With r2SCAN, we obtain for CsLa2CuTe4 in Cmcm a mean atomic volume of 37 Å3/atom.

With r2SCAN+rVV10, we obtain for Co4Mn5S8Cl2 in P-4m2 a mean atomic volume of 20 Å3/atom.

Calculations on Fe4O5F in P1 with r2SCAN+U yield a mean atomic volume of 11 Å3/atom.

With r2SCAN+rVV10, we obtain for Li2NiFe2O5 in I4/mmm a mean atomic volume of 9 Å3/atom.

Calculations on MnVF6 in R-3 with r2SCAN+U yield a mean atomic volume of 13 Å3/atom.

With PBE, we obtain for La9Ni in Cmcm a mean atomic volume of 34 Å3/atom.

Calculations on FeSeI in Pmn21 with r2SCAN+rVV10 yield a mean atomic volume of 30 Å3/atom.

Calculations on KCuSb2Se4 in Cmcm with r2SCAN+rVV10 yield a mean atomic volume of 26 Å3/atom.

Calculations on SmMgZn4 in F-43m with PBE yield a mean atomic volume of 19 Å3/atom.

Calculations on Zr4N3 in I4/mmm with r2SCAN yield a mean atomic volume of 14 Å3/atom.

With r2SCAN, we obtain for Cs3FeO3 in P-62m a mean atomic volume of 25 Å3/atom.

With r2SCAN+U+rVV10, we obtain for Mn4NBr5 in C2/m a mean atomic volume of 22 Å3/atom.

Calculations on RuIr3 in I4/mmm with r2SCAN yield a mean atomic volume of 14 Å3/atom.

Calculations on Mn2Cr3MoO8 in R-3m with r2SCAN+U yield a mean atomic volume of 11 Å3/atom.

With HSE06, we obtain for CaBe(CO3)2 in I-42d a mean atomic volume of 10 Å3/atom.

Calculations on In4PbBi5 in R3m with r2SCAN yield a mean atomic volume of 39 Å3/atom.